Relaxed structures from a DFT study of these cases:
- MoCl5 adsorbed on a full inhibitor layer of (dimethylamino)trimethylsilane (bound by SiMe3(NMe2) + H* → SiC3H9* + C2H7N; 2.7 per nm²) on amorphous MoO3 with 4.1 OH per nm² (a model of molybdenum's native oxide)
- the reaction O-H* + MoCl5 → O-MoCl4* + HCl at a full inhibitor layer of (dimethylamino)trimethylsilane (bound by SiMe3(NMe2) + H* → SiC3H9* + C2H7N; 2.7 per nm²) on amorphous MoO3 with 4.1 OH per nm² (a model of molybdenum's native oxide)
- the reaction MoCl5 → MoCl4* + Cl* at a full inhibitor layer of (dimethylamino)trimethylsilane (bound by SiMe3(NMe2) + H* → SiC3H9* + C2H7N; 2.7 per nm²) on amorphous MoO3 with 4.1 OH per nm² (a model of molybdenum's native oxide)
- the reaction O-[C3H9Si]* + MoCl5 → O-MoCl4* + [C3H9Si]Cl at a full inhibitor layer of (dimethylamino)trimethylsilane (bound by SiMe3(NMe2) + H* → SiC3H9* + C2H7N; 2.7 per nm²) on amorphous MoO3 with 4.1 OH per nm² (a model of molybdenum's native oxide)
- MoCl5 adsorbed on a full inhibitor layer of (dimethylamino)trimethylsilane (bound by SiMe3(NMe2) + H* → SiC3H9* + C2H7N; 2.7 per nm²), less one molecule per cell, on amorphous MoO3 with 4.1 OH per nm² (a model of molybdenum's native oxide)
- the reaction O-H* + MoCl5 → O-MoCl4* + HCl at a full inhibitor layer of (dimethylamino)trimethylsilane (bound by SiMe3(NMe2) + H* → SiC3H9* + C2H7N; 2.7 per nm²), less one molecule per cell, on amorphous MoO3 with 4.1 OH per nm² (a model of molybdenum's native oxide)
- the reaction MoCl5 → MoCl4* + Cl* at a full inhibitor layer of (dimethylamino)trimethylsilane (bound by SiMe3(NMe2) + H* → SiC3H9* + C2H7N; 2.7 per nm²), less one molecule per cell, on amorphous MoO3 with 4.1 OH per nm² (a model of molybdenum's native oxide)
- the reaction O-[C3H9Si]* + MoCl5 → O-MoCl4* + [C3H9Si]Cl at a full inhibitor layer of (dimethylamino)trimethylsilane (bound by SiMe3(NMe2) + H* → SiC3H9* + C2H7N; 2.7 per nm²), less one molecule per cell, on amorphous MoO3 with 4.1 OH per nm² (a model of molybdenum's native oxide)

They can include metastable forms and reference structures, such as a clean host or a free molecule. Learned potentials proposed many of the starting structures, and made any amorphous part.

A slab (C12H38Mo24O75Si4), relaxed in r2SCAN+rVV10 with the first 43 atoms held:
153
Lattice="13 0 0 -6.5 11.2583 0 0 0 27.5" pbc="T T F"
O -2.151 4.494 6
O -0.95 9.185 7.229
O 8.567 1.091 7.396
Mo -2.117 4.834 7.626
O -1.539 6.527 7.747
O 6.435 5.624 7.984
O 9.152 5.327 8.115
O -0.499 4.087 8.322
O 10.257 3.019 8.43
O 5.813 8.746 8.506
O 2.169 2.164 8.592
O 3.189 4.625 8.637
Mo -1.074 8.255 8.609
O 0.763 7.199 8.722
Mo 8.963 1.84 8.828
O 2.924 8.847 8.979
O 7.749 3.328 9.081
Mo 7.602 5.463 9.164
O -2.623 8.65 9.317
O 4.824 2.537 9.488
Mo 2.947 3.269 9.6
O 0.022 9.267 9.84
O 9.829 0.616 9.915
O -0.38 1.605 9.937
O 7.693 7.056 9.885
Mo 1.635 8.255 9.87
Mo -0.291 3.282 9.985
O -5.095 9.765 10.029
O 7.378 1.193 10.089
Mo 6.277 8.704 10.109
O -2.503 11.09 10.23
Mo 6.331 2.698 10.397
O 1.331 3.843 10.587
O 6.424 4.612 10.554
O -1.199 6.78 10.633
O 5.244 7.024 10.683
O 5.21 9.742 10.907
Mo -3.538 9.984 10.949
O 9.081 5.018 10.977
O -1.529 3.874 11.064
O 2.178 7.141 11.236
O 3.85 4.557 11.278
O 2.118 9.838 11.312
O 3.064 2.074 11.443
Mo 8.977 0.255 11.611
O 9.05 2.455 11.714
Mo 4.92 5.748 11.883
O 5.972 2.443 12.049
O -2.688 8.616 11.991
Mo 9.689 4.031 12.278
Mo -1.483 7.258 12.253
O 7.187 8.282 12.345
O -4.101 10.905 12.343
O 10.235 0.213 12.728
O 7.49 0.486 12.826
O 0.159 7.744 12.774
O -2.092 5.752 12.948
O 0.862 2.001 12.991
Mo 2.744 1.684 13.104
O 6.122 5.049 13.054
O 3.926 6.628 13.098
Mo 1.966 6.975 13.225
O 11.151 3.134 13.469
O 4.535 0.764 13.554
O 8.684 4.417 13.66
O 1.41 5.474 13.767
O 3.267 3.054 13.933
Mo 6.232 1.148 13.977
Mo 7.104 8.347 14.082
Mo -0.492 2.255 14.253
H 3.519 10.942 14.442
O -1.885 7.995 14.501
O 2.122 8.016 14.543
O 6.526 2.839 14.613
H -1.582 5.346 14.593
O 5.69 9.231 14.592
O 7.058 6.682 14.737
O -4.463 9.109 14.821
O 2.139 0.691 14.928
O 12.024 0.695 14.868
Mo 6.682 4.739 14.907
O 3.445 10.502 15.313
O 6.515 0.227 15.352
O 0.153 3.128 15.538
O -1.585 5.287 15.57
O 5.247 4.947 15.726
O -2.569 10.231 15.941
Mo -2.609 8.219 16.047
O 10.002 2.96 16.09
H 0.957 6.084 16.135
O 7.907 4.633 16.229
O -3.633 6.804 16.208
H 1.194 9.393 16.338
Mo 5.001 10.4 16.308
Mo -4.26 10.845 16.293
Mo 9.895 4.629 16.415
O 6.935 10.496 16.544
H 4.225 2.965 16.781
H 5.469 1.716 17.012
C 0.945 6.12 17.224
O -1.287 7.952 17.248
O 4.668 8.992 17.16
H 6.434 7.373 17.34
C 1.238 9.207 17.41
H 8.36 1.159 17.515
C 4.8 2.41 17.526
O -4.007 9.094 17.459
O 11.135 0.394 17.581
H 0.366 5.261 17.57
H 1.978 6.007 17.571
O 2.539 0.712 17.68
H 2.291 9.053 17.66
Si 0.272 7.708 17.89
H 0.88 10.099 17.93
H 5.42 3.13 18.067
O 10.224 4.777 18.067
H 7.425 6.164 18.157
C 6.946 7.137 18.272
C 8.652 1.533 18.499
H 8.629 2.622 18.466
Si 3.68 1.481 18.666
Si -4.806 8.424 18.771
H -1.546 10.648 18.829
Si 10.338 0.896 18.979
H -1.351 2.976 19.028
H 6.174 7.05 19.043
H 6.642 10.353 19.115
H 7.909 1.193 19.225
H 2.097 3.282 19.206
H -3.01 6.822 19.342
C 4.59 0.123 19.554
H 3.032 9.896 19.625
C 11.455 2.168 19.735
C 0.072 7.608 19.738
C -5.608 9.829 19.708
C 2.694 2.578 19.79
C -3.52 7.637 19.859
H -0.593 1.715 20.021
H -0.565 6.774 20.036
H -4.867 10.563 20.031
H 5.457 0.531 20.081
C 3.657 10.664 20.083
H 1.058 7.456 20.188
H -2.77 8.356 20.193
H -0.344 8.528 20.154
H 4.618 10.216 20.336
H -2.534 10.861 20.282
H 2.016 2.001 20.421
H 3.353 3.156 20.443
H 11.004 2.609 20.627
H 6.906 9.436 20.604
H -3.999 7.214 20.747
H 3.174 10.971 21.015

A slab (C12Cl5H38Mo25O75Si4, net moment 0.1 μB), relaxed in r2SCAN+rVV10 with the first 43 atoms held:
159
Lattice="13 0 0 -6.5 11.2583 0 0 0 30" pbc="T T F"
O -2.151 4.494 6
O -0.95 9.185 7.229
O 8.567 1.091 7.396
Mo -2.117 4.834 7.626
O -1.539 6.527 7.747
O 6.435 5.624 7.984
O 9.152 5.327 8.115
O -0.499 4.087 8.322
O 10.257 3.019 8.43
O 5.813 8.746 8.506
O 2.169 2.164 8.592
O 3.189 4.625 8.637
Mo -1.074 8.255 8.609
O 0.763 7.199 8.722
Mo 8.963 1.84 8.828
O 2.924 8.847 8.979
O 7.749 3.328 9.081
Mo 7.602 5.463 9.164
O -2.623 8.65 9.317
O 4.824 2.537 9.488
Mo 2.947 3.269 9.6
O 0.022 9.267 9.84
O 9.829 0.616 9.915
O -0.38 1.605 9.937
O 7.693 7.056 9.885
Mo 1.635 8.255 9.87
Mo -0.291 3.282 9.985
O -5.095 9.765 10.029
O 7.378 1.193 10.089
Mo 6.277 8.704 10.109
O -2.503 11.09 10.23
Mo 6.331 2.698 10.397
O 1.331 3.843 10.587
O 6.424 4.612 10.554
O -1.199 6.78 10.633
O 5.244 7.024 10.683
O 5.21 9.742 10.908
Mo -3.538 9.984 10.949
O 9.081 5.018 10.977
O -1.529 3.874 11.064
O 2.178 7.141 11.236
O 3.85 4.557 11.278
O 2.118 9.838 11.312
O 3.07 2.07 11.443
Mo 8.967 0.255 11.618
O 9.028 2.489 11.74
Mo 4.922 5.749 11.87
O 5.966 2.436 12.043
O -2.668 8.624 11.995
Mo 9.728 4.036 12.277
Mo -1.454 7.283 12.25
O 7.184 8.203 12.328
O -4.108 10.889 12.34
O 10.244 0.226 12.712
O 7.51 0.51 12.841
O 0.182 7.791 12.754
O -2.032 5.74 12.917
O 0.875 1.952 12.97
O 6.146 5.038 13.024
Mo 2.766 1.674 13.111
O 3.935 6.615 13.104
Mo 1.978 6.969 13.22
O 11.167 3.047 13.396
O 4.526 0.753 13.552
O 1.383 5.47 13.72
O 8.879 4.436 13.809
O 3.252 3.062 13.93
Mo 6.224 1.154 13.994
Mo 7.061 8.326 14.062
Mo -0.469 2.222 14.229
H -1.79 5.456 14.391
O -1.877 7.92 14.498
O 5.681 9.294 14.482
H 3.506 10.991 14.488
O 6.444 2.839 14.611
O 2.121 7.984 14.558
O 6.893 6.693 14.807
O -4.476 9.042 14.788
O 2.145 0.668 14.913
O 12.024 0.705 14.918
Mo 6.451 4.782 14.905
O -1.843 5.025 15.297
O 3.443 10.513 15.336
O 6.508 0.218 15.358
O 0.156 3.156 15.482
O 5.013 4.933 15.711
O -2.578 10.167 15.896
O 9.85 2.768 15.964
H 0.717 5.973 15.975
Mo -2.674 8.135 16.024
Mo 9.645 4.43 16.098
O -3.669 6.702 16.105
O 7.798 4.533 16.213
H 0.909 9.32 16.246
Mo 5.017 10.349 16.311
Mo -4.243 10.804 16.272
O 6.939 10.45 16.509
H 4.297 2.78 16.641
O 4.702 8.867 17.032
C 0.801 5.985 17.061
H 5.497 1.575 17.169
O -1.393 7.805 17.249
H 1.86 5.848 17.305
C 1.117 9.071 17.286
H 0.25 5.122 17.44
H 6.472 7.3 17.435
H 2.194 8.905 17.356
O -4.028 9.03 17.418
H 8.374 0.816 17.453
C 4.797 2.343 17.509
O 11.142 0.232 17.675
O 2.557 0.648 17.657
Si 0.2 7.56 17.819
H 0.85 9.931 17.903
H 5.375 3.132 17.998
H 7.559 6.131 18.194
Cl 10.19 4.691 18.268
C 7.031 7.072 18.344
C 8.599 1.214 18.445
H 8.602 2.302 18.383
H 1.858 3.377 18.595
Si 3.55 1.611 18.661
Si -4.803 8.443 18.799
Si 10.217 0.539 19.071
H 7.791 0.926 19.124
H 6.304 6.925 19.147
H 6.459 10.232 19.063
H -1.727 10.851 19.317
C 2.384 2.847 19.393
H 2.96 9.442 19.361
H -1.382 2.534 19.468
H -2.832 7.107 19.515
C 7.301 9.849 19.637
O 7.09 4.014 19.709
C 0.102 7.421 19.667
H -5.028 10.684 19.849
C 4.338 0.436 19.862
H 1.639 2.368 20.032
H 2.924 3.58 19.996
H -0.494 6.565 19.989
C -3.466 7.874 19.956
C 3.476 10.187 19.968
C 11.254 1.702 20.073
H 1.114 7.284 20.061
H -0.313 8.318 20.129
H -2.829 8.709 20.257
H 4.421 9.759 20.304
H 5.144 0.942 20.402
H 12.116 1.171 20.484
H 3.639 0.047 20.603
H 6.922 9.481 20.595
H 10.68 2.116 20.906
H -3.917 7.452 20.858
H 2.862 10.378 20.853
Mo 7.176 4.023 21.362
Cl 9.368 4.576 21.825
Cl 7.759 1.848 21.925
Cl 5.04 3.454 22.048
Cl 6.638 6.183 21.979

A slab (C12H38Mo24O75Si4), relaxed in r2SCAN+rVV10 with the first 43 atoms held:
153
Lattice="13 0 0 -6.5 11.2583 0 0 0 27.5" pbc="T T F"
O -2.151 4.494 6
O -0.95 9.185 7.229
O 8.567 1.091 7.396
Mo -2.117 4.834 7.626
O -1.539 6.527 7.747
O 6.435 5.624 7.984
O 9.152 5.327 8.115
O -0.499 4.087 8.322
O 10.257 3.019 8.43
O 5.813 8.746 8.506
O 2.169 2.164 8.592
O 3.189 4.625 8.637
Mo -1.074 8.255 8.609
O 0.763 7.199 8.722
Mo 8.963 1.84 8.828
O 2.924 8.847 8.979
O 7.749 3.328 9.081
Mo 7.602 5.463 9.164
O -2.623 8.65 9.317
O 4.824 2.537 9.488
Mo 2.947 3.269 9.6
O 0.022 9.267 9.84
O 9.829 0.616 9.915
O -0.38 1.605 9.937
O 7.693 7.056 9.885
Mo 1.635 8.255 9.87
Mo -0.291 3.282 9.985
O -5.095 9.765 10.029
O 7.378 1.193 10.089
Mo 6.277 8.704 10.109
O -2.503 11.09 10.23
Mo 6.331 2.698 10.397
O 1.331 3.843 10.587
O 6.424 4.612 10.554
O -1.199 6.78 10.633
O 5.244 7.024 10.683
O 5.21 9.742 10.907
Mo -3.538 9.984 10.949
O 9.081 5.018 10.977
O -1.529 3.874 11.064
O 2.178 7.141 11.236
O 3.85 4.557 11.278
O 2.118 9.838 11.312
O 3.016 2.066 11.464
Mo 8.999 0.259 11.623
O 9.047 2.455 11.695
Mo 4.914 5.753 11.888
O -2.695 8.603 11.987
O 5.977 2.453 12.053
Mo 9.668 4.032 12.274
Mo -1.497 7.241 12.258
O 7.261 8.264 12.318
O -4.096 10.888 12.357
O 10.303 0.224 12.662
O 0.175 7.736 12.763
O 7.509 0.507 12.855
O -2.142 5.768 12.948
O 0.792 1.893 13.036
Mo 2.715 1.666 13.126
O 6.087 5.067 13.086
O 3.922 6.681 13.076
Mo 1.977 7.09 13.209
O 11.11 3.071 13.436
O 4.522 0.829 13.571
O 8.613 4.404 13.611
O 3.154 3.076 13.933
O 1.494 5.624 13.879
Mo 6.242 1.171 13.987
Mo 7.141 8.383 14.046
Mo -0.554 2.247 14.265
O -1.784 8.084 14.476
O 2.206 8.245 14.462
O 5.74 9.363 14.452
O 6.565 2.843 14.646
O 7.025 6.74 14.745
O -4.424 9.115 14.8
Mo 6.751 4.761 14.925
H 2.874 9.573 14.936
O 2.128 0.691 14.98
O 11.943 0.78 15.069
O 6.497 0.219 15.347
O 3.358 10.391 15.263
O 0.124 3.299 15.425
H -0.665 4.805 15.692
O 5.348 4.918 15.815
O -1.321 5.494 15.942
O -2.569 10.269 15.947
Mo -2.493 8.345 16.014
O 10.256 3.226 16.131
H 1.202 6.572 16.15
O 8.028 4.719 16.175
O -3.489 6.868 16.195
Mo 4.916 10.261 16.203
H 3.279 3.356 16.361
Mo -4.324 10.843 16.352
O 6.916 10.474 16.55
Mo 10.025 4.858 16.567
H 1.36 9.863 16.712
O 4.77 8.718 16.846
C 1.258 6.585 17.236
O -1.167 8.156 17.23
H 5.464 1.175 17.307
C 2.967 3.463 17.402
H 1.888 3.626 17.4
H 6.568 7.18 17.378
H 8.711 1.811 17.46
H 2.315 6.651 17.512
O -4.005 9.105 17.451
O 11.005 0.032 17.644
H 0.861 5.638 17.605
O 2.479 0.711 17.737
H -0.818 2.808 17.734
H 3.454 4.357 17.797
C 1.197 9.63 17.763
Si 0.344 8.003 17.988
H 0.614 10.448 18.188
C 5.163 1.456 18.319
O 10.102 4.894 18.259
H 7.623 6.078 18.269
C 7.083 7.023 18.326
H 2.171 9.605 18.261
Si 3.387 1.979 18.41
C 8.951 1.787 18.524
H 5.819 2.265 18.652
C -0.907 2.373 18.73
Si 10.679 1.176 18.838
Si -4.788 8.431 18.773
H 0.013 1.82 18.939
H 8.828 2.796 18.925
H 5.338 0.593 18.966
H 8.239 1.127 19.022
H 6.312 6.927 19.097
H 6.342 10.049 19.069
H -1.006 3.183 19.456
H -2.836 7.077 19.469
C 7.234 9.771 19.629
C 0.046 7.661 19.791
H -5.174 10.673 19.797
H -0.563 6.768 19.939
C -3.454 7.848 19.93
C 2.843 2.116 20.183
H -2.812 8.676 20.237
H 1.789 2.38 20.274
H 1.017 7.482 20.264
H -0.431 8.492 20.312
C 10.701 0.305 20.486
H 3.588 10.658 20.465
H 6.909 9.396 20.604
H 3.012 1.181 20.722
H 3.424 2.895 20.686
H 11.706 0.031 20.805
H -3.903 7.416 20.829
H 10.273 0.97 21.242

A slab (C12Cl5H38Mo25O75Si4, net moment 1 μB), relaxed in r2SCAN+rVV10 with the first 43 atoms held:
159
Lattice="13 0 0 -6.5 11.2583 0 0 0 30" pbc="T T F"
O -2.151 4.494 6
O -0.95 9.185 7.229
O 8.567 1.091 7.396
Mo -2.117 4.834 7.626
O -1.539 6.527 7.747
O 6.435 5.624 7.984
O 9.152 5.327 8.115
O -0.499 4.087 8.322
O 10.257 3.019 8.43
O 5.813 8.746 8.506
O 2.169 2.164 8.592
O 3.189 4.625 8.637
Mo -1.074 8.255 8.609
O 0.763 7.199 8.722
Mo 8.963 1.84 8.828
O 2.924 8.847 8.979
O 7.749 3.328 9.081
Mo 7.602 5.463 9.164
O -2.623 8.65 9.317
O 4.824 2.537 9.488
Mo 2.947 3.269 9.6
O 0.022 9.267 9.84
O 9.829 0.616 9.915
O -0.38 1.605 9.937
O 7.693 7.056 9.885
Mo 1.635 8.255 9.87
Mo -0.291 3.282 9.985
O -5.095 9.765 10.029
O 7.378 1.193 10.089
Mo 6.277 8.704 10.109
O -2.503 11.09 10.23
Mo 6.331 2.698 10.397
O 1.331 3.843 10.587
O 6.424 4.612 10.554
O -1.199 6.78 10.633
O 5.244 7.024 10.683
O 5.21 9.742 10.908
Mo -3.538 9.984 10.949
O 9.081 5.018 10.977
O -1.529 3.874 11.064
O 2.178 7.141 11.236
O 3.85 4.557 11.278
O 2.118 9.838 11.312
O 3.009 2.053 11.471
Mo 9.001 0.258 11.631
O 9.059 2.452 11.662
Mo 4.917 5.754 11.897
O 5.982 2.469 12.055
O -2.663 8.634 12.08
Mo -1.503 7.236 12.239
Mo 9.677 4.017 12.258
O 7.193 8.374 12.346
O -4.082 10.888 12.348
O 10.305 0.22 12.672
O 0.115 7.738 12.833
O 7.528 0.538 12.855
O -2.173 5.815 13.017
Mo 2.734 1.679 13.146
O 0.786 1.833 13.062
O 6.082 5.103 13.108
O 3.919 6.698 13.079
Mo 1.998 7.147 13.216
O 11.109 3.075 13.404
O 4.53 0.91 13.603
O 8.596 4.379 13.571
O 3.091 3.145 13.887
Mo 6.275 1.236 14
O 1.524 5.731 13.993
Mo 7.059 8.467 14.08
Mo -0.564 2.251 14.254
O 2.23 8.396 14.357
O 6.656 2.881 14.645
O 5.609 9.343 14.571
O 7.109 6.776 14.738
O -4.594 9.312 14.795
Mo 6.905 4.841 14.934
O 2.198 0.697 15.036
H 2.782 9.703 14.994
O 11.912 0.805 15.087
O 6.521 0.263 15.343
O 0.146 3.323 15.37
O 3.255 10.494 15.388
O -0.915 8.266 15.557
H -0.426 4.834 15.919
O 5.538 4.901 15.902
H 2.742 3.189 16.039
O 10.423 3.342 16.131
O 8.245 4.823 16.11
O -2.561 10.212 16.114
Mo 4.833 10.376 16.29
O -1.004 5.502 16.353
O -3.149 6.983 16.369
Mo -4.366 10.846 16.416
H 1.958 6.134 16.463
O 6.866 10.58 16.623
Mo -2.765 4.947 16.686
Mo -2.166 8.463 16.673
H 2.725 7.686 16.821
H 0.963 7.504 16.917
O 4.7 8.863 17.009
C 2.639 3.509 17.076
C 1.918 7.013 17.109
H 5.35 1.328 17.202
H 1.589 3.751 17.232
H 3.244 4.412 17.168
H 6.277 7.28 17.296
H 8.735 2.142 17.603
O -4.107 9.17 17.621
O 10.935 0.197 17.686
O 2.489 0.78 17.744
H 5.533 3 17.728
H 7.663 6.253 17.686
H -0.801 2.906 17.911
Cl 0.702 10.403 17.942
C 5.109 2.03 18.004
C 6.986 7.009 18.075
Si 3.273 2.216 18.226
O -1.31 8.389 18.299
O 10.128 4.874 18.372
C 8.954 2.002 18.662
Si 7.972 8.399 18.795
H 5.61 1.686 18.91
C -0.891 2.406 18.875
H 4.246 5.258 18.859
Si 2.096 6.535 18.873
H 6.43 6.54 18.889
Si 10.64 1.281 18.951
H 0.001 1.791 19.024
H 8.204 1.337 19.092
H 0.841 4.47 19.124
H 6.028 9.941 19.093
H 8.877 2.97 19.16
H -0.241 5.85 19.235
H 4.445 6.966 19.215
C 3.817 6.095 19.409
C 0.739 5.473 19.537
H -0.936 3.161 19.66
H -3.124 7.015 19.656
Mo -0.435 9.528 19.685
C 6.912 9.663 19.664
H -5.521 10.573 19.881
Cl -2.383 10.622 19.871
C 2.816 2.522 20.004
Cl 1.96 8.385 19.977
C -3.947 7.591 20.08
H 1.74 2.467 20.175
H 3.139 3.528 20.283
H 3.859 5.875 20.478
H 3.551 10.699 20.506
C 10.641 0.357 20.564
H 0.772 5.398 20.625
H 8.423 6.884 20.628
H 6.572 9.25 20.619
H 3.309 1.823 20.679
H -3.546 8.302 20.802
H 11.645 0.102 20.901
Cl 0.522 11.061 21.13
H 10.173 0.99 21.324
Cl -0.85 7.995 21.296

A slab (C9Cl4H29Mo25O75Si3, net moment 1 μB), relaxed in r2SCAN+rVV10 with the first 43 atoms held:
145
Lattice="13 0 0 -6.5 11.2583 0 0 0 30" pbc="T T F"
O -2.151 4.494 6
O -0.95 9.185 7.229
O 8.567 1.091 7.396
Mo -2.117 4.834 7.626
O -1.539 6.527 7.747
O 6.435 5.624 7.984
O 9.152 5.327 8.115
O -0.499 4.087 8.322
O 10.257 3.019 8.43
O 5.813 8.746 8.506
O 2.169 2.164 8.592
O 3.189 4.625 8.637
Mo -1.074 8.255 8.609
O 0.763 7.199 8.722
Mo 8.963 1.84 8.828
O 2.924 8.847 8.979
O 7.749 3.328 9.081
Mo 7.602 5.463 9.164
O -2.623 8.65 9.317
O 4.824 2.537 9.488
Mo 2.947 3.269 9.6
O 0.022 9.267 9.84
O 9.829 0.616 9.915
O -0.38 1.605 9.937
O 7.693 7.056 9.885
Mo 1.635 8.255 9.87
Mo -0.291 3.282 9.985
O -5.095 9.765 10.029
O 7.378 1.193 10.089
Mo 6.277 8.704 10.109
O -2.503 11.09 10.23
Mo 6.331 2.698 10.397
O 1.331 3.843 10.587
O 6.424 4.612 10.554
O -1.199 6.78 10.633
O 5.244 7.024 10.683
O 5.21 9.742 10.908
Mo -3.538 9.984 10.949
O 9.081 5.018 10.977
O -1.529 3.874 11.064
O 2.178 7.141 11.236
O 3.85 4.557 11.278
O 2.118 9.838 11.312
O 3.031 2.074 11.468
Mo 8.996 0.259 11.623
O 9.037 2.456 11.7
Mo 4.912 5.755 11.885
O -2.691 8.605 11.989
O 5.976 2.448 12.052
Mo 9.664 4.031 12.276
Mo -1.497 7.238 12.257
O 7.291 8.261 12.313
O -4.094 10.893 12.356
O 10.301 0.225 12.661
O 0.17 7.727 12.778
O 7.505 0.497 12.857
O 0.801 1.935 13.014
O -2.142 5.768 12.951
Mo 2.72 1.672 13.128
O 6.102 5.068 13.069
O 3.928 6.679 13.076
Mo 1.98 7.099 13.217
O 11.097 3.067 13.436
O 4.527 0.82 13.588
O 8.618 4.415 13.616
O 1.518 5.641 13.917
Mo 6.248 1.156 14.002
O 3.171 3.067 13.955
Mo 7.169 8.384 14.041
Mo -0.547 2.263 14.25
O 2.233 8.276 14.44
O 5.792 9.393 14.43
O -1.814 8.088 14.477
O 6.578 2.843 14.634
O 7.004 6.75 14.734
O -4.379 9.074 14.832
O 2.088 0.704 14.948
Mo 6.723 4.754 14.905
H 2.918 9.616 14.919
O 11.974 0.789 15.054
O 3.403 10.416 15.276
O 6.521 0.21 15.362
O 0.1 3.322 15.418
H -0.705 4.807 15.779
O 5.299 4.923 15.76
O -2.586 10.345 15.941
O -1.374 5.483 16.03
Mo -2.594 8.374 15.975
O 10.213 3.195 16.157
O 7.98 4.732 16.179
Mo 4.973 10.284 16.212
O -3.52 6.883 16.255
H 4.743 2.529 16.402
Mo -4.297 10.93 16.372
Mo 9.963 4.82 16.601
O -6.056 10.494 16.567
H 2.212 3.867 16.665
O 4.824 8.722 16.809
O -1.212 8.234 17.194
H 8.674 1.707 17.321
H 6.659 7.29 17.33
C 4.892 2.324 17.465
O -3.969 9.189 17.494
H 5.442 1.388 17.563
Cl 1.863 8.872 17.567
O 11.019 0.024 17.655
O 2.454 0.89 17.681
C 2.234 3.764 17.752
H 5.507 3.135 17.864
H -1.054 2.794 18.108
H 1.205 3.721 18.112
H 2.703 4.663 18.162
Si 3.228 2.294 18.272
O 9.969 4.832 18.292
C 7.065 7.16 18.331
C 8.744 1.554 18.399
H 7.561 6.188 18.37
Mo 0.008 8.472 18.621
H 8.007 0.801 18.691
Si -4.75 8.511 18.818
Si 10.449 1.009 18.903
H 8.484 2.494 18.891
Cl -0.166 6.249 18.983
H 6.218 7.136 19.022
Cl -1.132 10.415 18.989
C -1.244 2.316 19.071
H 6.576 10.329 19.148
H -0.315 1.846 19.41
H -2.853 7.028 19.416
C -5.607 9.897 19.726
H -1.525 3.091 19.786
C -3.448 7.782 19.936
H -4.904 10.696 19.973
C 3.264 2.077 20.115
H 3.251 10.307 20.24
H 3.805 1.178 20.412
H -2.791 8.538 20.37
C 3.846 11.205 20.426
H 2.252 2.02 20.522
H 3.757 2.935 20.579
H 6.979 9.515 20.664
H -3.945 7.265 20.763
Cl 0.665 8.653 20.817
H 4.829 10.898 20.785
H 9.851 0.501 21.228
